Computed values

At the rev-vdW-DF2 level, NbCl5* → NbCl4* + Cl* on the Si-terminated NbSi2(10-12) surface with 6.5 CH3/nm² preadsorbed (A = 1.53 nm²) (remark: this method missed its lab check on clean surfaces' barriers; the surface itself rearranges; the layer rearranges into a higher form than its reference, and a lower one may exist; may include a further rebuilding of the surface; getting through the layer probably has a higher barrier) shows a saddle-point energy with respect to the gaseous reactant of 0.07 eV.
At the optB88-vdW//rev-vdW-DF2 level, *Ir(CH2CHCH2)3 → *Ir(CH2CHCH2)2(CH2CCH2) + *H on CH2CHCH2*-precovered Ir(111), 3.1 CH2CHCH2* nm⁻² (A = 1.61 nm²) (remark: the same calculation in rev-vdW-DF2 missed its lab check on clean surfaces' barriers; any barrier to entering the layer is left out) shows a saddle-point energy with respect to the gaseous reactant of -0.17 eV.